Task: estimate the r²SCAN+U result for triclinic Na3Ru3Mo5O24 [P1].
Answer: mass density 4.76 g/cc

Q: What does DFT (r2SCAN) give for monoclinic Nb5Ru4B [P21/m]?
A: The calculated bandgap is 0.00 eV.